At the r2SCAN level, the N(i)–N(i) pair in 4H-silicon carbide (4H polytype, charge -2, Cs symmetry, local vibrational mode: the 5th highest of 6 found about its light atoms, in a phonon gap) (remark: its lab check passed, but had no case like this; further local modes may be missing) shows a ν_harm of 707 cm⁻¹ and a harmonic vibrational wavenumber after double ¹⁴N → ¹⁵N substitution of the defect's two N atoms of 702 cm⁻¹. At the rev-vdW-DF2 level, the band of the torsion of NH2 bonded to Al (mixed with the wag of NH2 bonded to Al; the lower in wavenumber of 2 such; one mode per cell) on AlN(0001) with 0.75 ML NH2 and 0.25 ML NH3 on the top-layer Al atoms (supercell cross-section 1.0 nm²) (remark: the slab has an unscreened polarization field) shows a ν̃_harm of 541 cm⁻¹.